Computed values

Within PBEsol ΔSCF on r2SCAN+rVV10 geometries, a surface Ru atom (bonded to 9 Ru, and to F of the adsorbate; 1.2 Å below the adsorbate-free surface's top heavy atom) beside intact adsorbed HF on Ru(0001) with one hcp-bound O atom per four top-layer Ru atoms (2×2 periodicity) (adsorbed at a surface density of 0.99 × 10¹⁴ per cm²) (remark: its lab check passed, but had no case like this) is found to have a Ru 3d5/2 core-electron binding energy (CEBE) from E_F on a scale anchored to one measured line of 279.65 eV and a Ru 3d5/2 chemical shift referenced to the substrate's own Ru 3d5/2 line of -0.35 eV.